DFT results

compound	space group	theory	band gap by r2SCAN with spin-orbit coupling [eV]
cerium monoxide	Fm3̄m	r2SCAN with spin-orbit coupling	0.00
rock salt scandium arsenide	Fm3̄m	r2SCAN with spin-orbit coupling	0.00
Al₄Mo₂Zr	I4/mmm	r2SCAN with spin-orbit coupling	0.00
Al₂GaTe₃	C2/m	r2SCAN with spin-orbit coupling	1.61